Mg on the Ga site near the a-SiO2/a-InGaZnO4 heterointerface (interface model 2), 3.9 Å deep in a-InGaZnO4, measured from interface 1
functional: DFT (r2SCAN)
remark: one site in one model; a metastable level in HSE06; involves a charge at which the stack's own anions bond to each other; the same calculation in HSE06 missed its lab check
ε(+1/0) − E_VBM, a-InGaZnO4: 0.55 eV